Calculated properties

Within r2SCAN, against HSE06's band edges, vanadium replacing silicon in SiN2 (space group Pa-3, no. 205) is found to have a donor ionization energy ΔED from the conduction band edge of 5.76 eV, an acceptor energy level EA measured from the top of the valence band of 2.07 eV and a deepest defect level measured from the nearest band edge of 2.63 eV.
Within a hydrogen-like model (on r2SCAN+rVV10's band mass), the sodium interstitial in PtS2 (space group P-3m1, no. 164) (remark: a hydrogen-like estimate) is found to have a donor ionization energy ΔED from the conduction band edge of 0.02 eV and a deepest defect level measured from the nearest band edge of 0.02 eV.
Tin replacing tellurium in AgCd2AlTe4 (space group I-42m, no. 121) was studied in r2SCAN+rVV10, against HSE06's band edges, where its donor ionization energy ΔED from the conduction band edge equals 1.35 eV, its acceptor energy level EA measured from the top of the valence band equals 0.92 eV and its deepest defect level measured from the nearest band edge equals 0.90 eV.
Interstitial H in wurtzite BeO (space group P63mc) was studied in r2SCAN, against HSE06's band edges, where its donor ionization energy ΔED from the conduction band edge equals 4.25 eV, its deepest defect level measured from the nearest band edge equals 4.25 eV, its acceptor energy level EA measured from the top of the valence band equals 5.33 eV and its defect formation energy of interstitial hydrogen in the +1 charge state for EF at the top of the valence band equals -0.80 eV.
Within r2SCAN, against HSE06's band edges, a native oxygen interstitial in M-type LuTaO4 (space group C2/c, no. 15) is found to have a donor ionization energy ΔED from the conduction band edge of 4.81 eV, an acceptor energy level EA measured from the top of the valence band of 2.71 eV and a deepest defect level measured from the nearest band edge of 2.71 eV.
The zinc interstitial in thortveitite-type Y2Si2O7 was studied in r2SCAN, against HSE06's band edges, where its donor ionization energy ΔED from the conduction band edge equals 2.43 eV, its acceptor energy level EA measured from the top of the valence band equals 5.98 eV and its deepest defect level measured from the nearest band edge equals 2.43 eV.
Within r2SCAN, against HSE06's band edges, magnesium replacing germanium in In4GeS4 (space group Pa-3, no. 205) is found to have a donor ionization energy ΔED from the conduction band edge of 1.28 eV, an acceptor energy level EA measured from the top of the valence band of 0.73 eV and a deepest defect level measured from the nearest band edge of 0.73 eV.
Cobalt replacing gallium in β-Ga2O3 (space group C2/m, no. 12) was studied in r2SCAN, against HSE06's band edges, where its donor ionization energy ΔED from the conduction band edge equals 2.77 eV, its acceptor energy level EA measured from the top of the valence band equals 3.20 eV, its deepest defect level measured from the nearest band edge equals 1.41 eV, its defect-related photoluminescence (PL) peak energy equals 2.12 eV and its classical capture barrier equals 1.75 eV.